First-principles data

Cr₂ScAs₂ [Pnma] | r2SCAN+rVV10 | volume 17.5 Å³ per atom
SnAlCuGeAs₄ [I4̄] | r²SCAN | volume 23.5 Å³ per atom
HgGeSb2 [I-42d] | r²SCAN | structural energy difference, α-NaFeO₂-type minus given structure 106 meV/atom
Co₂WNb [Cmmm] | r²SCAN | volume 13.8 Å³ per atom
La2NbAg [P-1] | r²SCAN | formation enthalpy -0.09 eV per atom
Ru₂FeSc [Fm3̄m] | r²SCAN | formation enthalpy -0.20 eV per atom
AgSc₂O₆P [P2₁/c] | r2SCAN+rVV10 | volume 11.9 Å³ per atom
Co₆Ta₆Si [R3̄m] | r2SCAN+DMFT at 600 K with a fixed double counting, paramagnetic | DMFT spectral gap in the paramagnetic state 0.0 eV | maximum instantaneous local moment along a single axis (DMFT) 1.51 μB | largest PM-state long-lived site magnetic moment along one axis calculated with DMFT 0.60 μB
AgTiVO5 [P212121] | r²SCAN | formation enthalpy -2.35 eV per atom
GaCoGe₂ [R3̄m] | r²SCAN | calculated energy band gap 0.00 eV
V4As3 [Cmcm] | PBEsol | modulus of elasticity in shear 87 GPa | Young modulus 222 GPa
Y₇B₃ [R3̄m] | r²SCAN | volume 26.7 Å³ per atom
AgNi₃As₃ [P2/m] | r2SCAN+rVV10 | formation enthalpy -0.23 eV per atom
Ni₂V₄Y₃ [Fddd] | r²SCAN | energy advantage of parallel spin alignment over the best alternative arrangement -92 meV per magnetic atom
Mg₃Sr₄ [I4/mmm] | r²SCAN | calculated energy band gap 0.00 eV
GeNb2O7 [P1] | r2SCAN+rVV10 | magnetization M 0.00 μB per atom
NiKO₂ [C2/c] | r2SCAN+U | magnetization M 0.00 μB per atom
Cu₄Ti₃Ca₃ [Pmmn] | r²SCAN | calculated density 4.01 g/cm3 | decomposition energy (negative if stable) 116 meV/atom | E_coh per atom 3.58 eV per atom | DOS at E_F 0.63 per eV per atom
GaFeNbLi [F4̄3m], j: 0.4, double counting: fixed, bands: r2scan, kelvin: 600 | r2SCAN+DMFT at 600 K with J = 0.4 eV and a fixed double counting | magnetic-ion share of the DMFT DOS at the gap edge where that share is smaller (0 if gapless or if a wide band sets the gap) 0.00 %
Zn₄PF₅ [P2] | r2SCAN+rVV10 | magnetization M 0.00 μB per atom
Co₂MoTiGe₂ [P4̄2c] | r2SCAN+rVV10 | formation enthalpy -0.44 eV per atom
PdRhAs [P4/nmm] | r²SCAN | magnetization M 0.00 μB per atom
CoCuGa3 [P3m1], (10-10) surface, no spin | r²SCAN | specific surface energy 1.26 J/m²
AlCuSi₂N₄ [I4̄], (1 0 3) facet | r²SCAN (remark: may be polar) | specific surface energy 2.74 J/m²
BeBaB₄O₈ [P2₁] | r²SCAN | calculated density 4.18 g/cm3 | decomposition energy (negative if stable) 27 meV/atom | E_coh per atom 6.57 eV per atom
V₂ZrO₅ [P2₁/c] | r2SCAN+U+rVV10 | volume 10.7 Å³ per atom
NiSi₂O₅ [Pbcm] | r2SCAN+U | calculated density 3.44 g/cm3 | decomposition energy (negative if stable) 48 meV/atom
TaVMn2Sb2 [P-4m2] | r²SCAN | volume 18.6 Å³ per atom
Ni3AlAs3 [P63mc] | the learned potential PET-OMATPES, at its own relaxed structure and not DFT's | mean atomic volume of the MLFF-optimized structure 14.89 Å³ per atom | formation energy from a machine learning potential at its own optimized geometries -0.137 eV per atom | MLIP energy above competing phases (MLIP-relaxed structures) 269 meV/atom
Ga₂TeS [P6₃mc] | G₀W₀@r2SCAN (with r2SCAN's spin-orbit coupling added) | calculated E_g^dir (G0W0+SOC) 1.45 eV | calculated offset of the smallest direct gap above the band gap in G0W0 with SOC 0.00 eV
Ga₂CuSi₂ [R3̄m] | r²SCAN | formation enthalpy -0.01 eV per atom
Fe₆GeO₈ [R3̄] | r2SCAN+U | maximum atomic magnetic moment μ_max 3.43 μB | magnetisation μ_0M 0.00 T | energy advantage of parallel spin alignment over the best alternative arrangement -35 meV per magnetic atom